| compound | symmetry | system | method | remark | result |
|---|---|---|---|---|---|
| HfSe2SnTe2 | Cm | using the HfTiSe2Te2 cell parameters | HSE06+D3(BJ) | - | calculated band gap 0.00 eV |
| As2Po2Se | R-3m | - | MGGAC | - | calculated band gap 0.46 eV |
| ReSTe3Ti | P3m1 | - | rVV10 | - | density 6.985 g cm⁻³; average nearest-neighbor distance ⟨d_NN⟩ 2.649 Å; length of lattice vector a 3.735 Å; unit cell dimension c 12.77 Å; average distance from the Re site to its 3 nearest neighbors 2.349 Å |
| Al4AsGa2P5 | Cm | - | GFN1-xTB (tight binding) | without LO-TO splitting | highest Γ-point phonon frequency 400 cm^-1 |
| dimanganese nitride | P-31m | ++− spin pattern | PBEsol | - | net magnetic moment μ 0.40 μ_B/atom |
| AsCu2F8Sr | P-1 | - | r2SCAN | - | density 4.467 g cm⁻³; average nearest-neighbor distance ⟨d_NN⟩ 2.026 Å; length of lattice vector a 4.300 Å; lattice parameter b 5.151 Å; unit cell dimension c 7.477 Å; average distance from the As site to its 8 nearest neighbors 2.297 Å |
| ZnCoO2 | Pmmm | - | rigid-ion Morse (force field) | doubtful | atomic volume 9.3 A^3/atom |
| BaHfO8Ta2 | P-3m1 | - | PBEsol | - | formation enthalpy -3.07 eV per atom |
| Cd6SSe4Te | P3m1 | - | PBEsol+D3 | doubtful: it includes the strain energy of another functional's geometry | formation enthalpy -0.51 eV per atom |
| BeGa2Te4 | I-4 | +2% (001) biaxial strain | HLE17 | - | conduction-band effective mass 0.32 m_e |
| WGa8 | I4/mmm | - | r2SCAN | - | atomic volume 16.4 A^3/atom |
| Al5Pt2Ti | P2/m | - | PBEsol | - | softest optical mode frequency at q = 0 (negative if unstable) 57.39 cm^-1 |